Pd3Rh (I4/mmm, no. 139), (100) surface plane, 7.7 Å film
functional: LDA
remark: doubtful: it includes the strain energy of another functional's geometry
surface energy per unit area: 2.4 J/m2

Zr4InSiC2 (P-6m2), (11-20) surface, 6.6 Å film
functional: r2SCAN
vacuum work function: 3.0 eV

Mo2ReS5Te (Cm), sheet, 2 layers
functional: r2SCAN+D3(BJ)-ATM+SOC
remark: doubtful
vacuum work function: 4.7 eV

PdPt2Sn6 (P-3m1, no. 164), (10-10) surface plane, 7.9 Å film
functional: LDA
remark: doubtful
density of states within about 0.2 eV of the Fermi energy: 0.551 states/eV per atom

Ga7Te10 (R32), Ag substituting for Ga (site 1 of 3), 1 in 14
functional: PBEsol
remark: doubtful
M_tot per cell: 0.153 μB
largest on-site spin moment: 0.014 μB

As2NiSrTi (I-4m2, no. 119), (100) surface plane, 5.9 Å film
functional: r2SCAN
magnetization M: 0.2 Bohr magnetons per atom

Rh, (001) film, about 9 Å thick
functional: PBEsol
density of states within about 0.2 eV of the Fermi energy: 1.523 states/eV per atom

AgInMg2Se4 (Cm, no. 8), (010) surface plane, 4.3 Å film
functional: PBEsol
theoretical energy band gap: 1.9 eV